Computed values

## unfunctionalized TiN(100), ordered monolayer of the amine C8H19N (R-NH2 → RNH2*, R = octyl), grafting density 3.2 molecules/nm², 2 per simulation cell
BEEF-vdW on rev-vdW-DF2 geometries results
remark: not checked against measurements
average reaction energy per adsorbate (uncoated surface and gas as reference, negative = favourable): -1.10 eV
substrate workfunction (WF) before SAM deposition: 3.15 eV

## saddle-point configuration for an inward O hop at the Pd(111) surface, O coverage 1.7 atoms/nm², between the most stable subsurface sites at depths of up to 2.15 Å and 2.15–4.3 Å
rev-vdW-DF2 results
maximum displacement of the host atoms: 0.30 Å
lattice distortion energy of the host: 1.27 eV

## cyclo[C(CH3)CH2CH2CH2CH] adsorbed on Si-terminated ZrSi2(021) (axes c < a < b)
optB88-vdW//rev-vdW-DF2 results
remark: the same calculation in rev-vdW-DF2 missed its lab check
E_ads (negative if bound): -1.07 eV
formation energy ΔE_f with respect to gaseous CH4 and H2: 4.18 eV

## amorphous InGaZnO_x (In/Ga/Zn molar ratio 3/1/1), Zn atom (bonded to 4 O at 1.92 to 2.00 Å), quenched structure 1, no defects
HSE06 on r2SCAN geometries results
remark: such values missed their lab check; a learned potential made the glass; the sign means little, as η is near 1
nuclear quadrupole coupling constant C_Q of ⁶⁷Zn: 10.1 MHz

## the reaction cyclo[C(CHCH2)CHCHCHCH]* → cyclo[C(CCH2)CHCHCHCH]* + H* on Al/Ir-terminated IrAl(110)
RPBE//rev-vdW-DF2 results
remark: not checked against measurements
reaction energy relative to isolated adsorbed species, without coadsorbate interactions: 0.50 eV

## gaseous Ir(EtCp)(CO)2
PBE0-D3(BJ) results
dipole moment (magnitude): 4.18 D
HOMO eigenvalue: -5.92 eV
calculated frontier orbital energy gap: 5.24 eV
zero-point vibrational energy (ZPVE): 416.0 kJ mol⁻¹
S_m° (T = 298 K): 464 J/(mol K)

## trivalent Si center back-bonded to two N atoms and one O atom near the Si(001)/Si2N2O interface, 3.5 Å into the amorphous Si2N2O from interface 1, total charge 0, reaction: Si-H + H′2 → Si-H′ + HH′
HSE results
remark: one path at one site in one model; not checked against measurements
E_TS − E_IS: 2.01 eV
E_a,rev: 2.58 eV
reaction energy (negative = exothermic): -0.58 eV

## amorphous In-Ga-Zn oxide (In:Ga:Zn = 2:1:1), In atom (bonded to 6 O; to 5 O without the defect; 3.17 Å from the defect) at interstitial H (charge -1; as a hydroxyl; nearest metals In at 2.7 Å, In at 2.8 Å, In at 2.9 Å, Ga at 2.9 Å and Ga at 2.9 Å)
r²SCAN results
remark: such values missed their lab check, which had only other elements; a learned potential made the glass; metals trap two of the electrons, and in HSE06 such forms are almost never as stable as charge +1; includes a lasting rearrangement of the glass
indium-115 quadrupolar coupling C_Q: -91 MHz
quadrupole asymmetry parameter η: 0.76

## amorphous InGaZnO4 generated with a cooling rate of 3 K/ps, Zn atom (bonded to 4 O at 1.88 to 2.11 Å), quenched structure 3, no defects
LAK on r2SCAN geometries results
remark: such values missed their lab check; a learned potential made the glass
nuclear quadrupole coupling constant C_Q of ⁶⁷Zn: 27.6 MHz

## aqueous conversion of [Ti(C2H3O2)(OH)3(H2O)] (distorted octahedral, singlet, ligand bound by 2 carboxyl O) to [Ti(C2H3O2)(OH)3] (trigonal bipyramidal, singlet, ligand bound by 2 carboxyl O), balanced by liquid water; ligand, in any protonation state: acetate
r2SCAN-D4/SMD//B3LYP-D4 with no outer waters results
remark: not checked against measurements
Gibbs energy change under standard-state conditions at 25 °C: 6.6 kJ mol⁻¹

## SiMe3(NMe2) adsorbed on bare Si0.5Ge0.5(100), with buckled dimers (p(2×2)), intact molecule, surface coverage 0.82 nm^-2
r2SCAN+rVV10 results
remark: this method missed its lab check; one random arrangement of the alloy
adsorption energy E_ads (negative = exothermic): -1.69 eV

## Al-site Ru in the Σ5 (310)/[001] symmetric tilt GB of RuAl with the CsCl structure, 1.18 solute atoms/nm²
PBEsol + Landauer transport results
remark: the same calculation in r2SCAN missed its lab check on pure metals' clean boundaries; may not be converged
Δγ_GB (specific resistance change from the clean GB): -0.060 fΩ m²
ASR (area-specific resistance): 2.18 fΩ m²
average electron reflection coefficient: 74.1 %
ballistic Landauer conductance per unit area: 0.3394 ×10¹⁵ S/m²

## dehydrated amorphous SiO2 surface exposing strained silicon atoms and bearing 1.4 free OH groups per square nanometer, surface O atom (bonded to H and Si; donating an H bond to S; 1.3 Å below the adsorbate-free surface's top heavy atom) beside reacted EtSH (split into C2H5S (on Si) and H (on O)), surface concentration Γ = 0.69 nm⁻²
r2SCAN+rVV10 results
remark: one small patch, and a learned potential made the glass; the surface is metastable, as it has a lower form; other products may be lower
bond length d(O-H): 0.98 Å
bond length d(O-Si): 1.60 Å
donated H-bond length (H···S): 2.11 Å

## the gas-phase abstraction Nb((CH3)3CN)(N(CH3)2)3 + H → Nb(CH3C(CH2)(CH3)N)(N(CH3)2)3 + H2
r2SCAN-D4//ωB97X-D3(BJ) results
remark: the same calculation in ωB97M-V missed its lab check on activation energies
activation enthalpy ΔH‡ at 298 K for the doublet pathway from isolated reactants: 9.3 kJ mol⁻¹

## polar orthorhombic (Pca21) HfO2 with Ce on 6.25% of the cation sites, (111) film at +3% biaxial strain, one quasi-random Hf30Ce2O64 cell, lowest unconstrained path found for polarization reversal in 32 formula units
HSE06 on r2SCAN+rVV10 geometries results
remark: not checked against measurements
switching barrier E_b: 21.8 meV per formula unit

## the gas-phase dissociative ionization e⁻ + HfClBr → HfCl + Br⁺ + 2 e⁻
CCSD(T)//ωB97X-D3(BJ) results
remark: not checked against measurements; includes a large, rough spin-orbit shift
thermochemical threshold at 0 K: 16.14 eV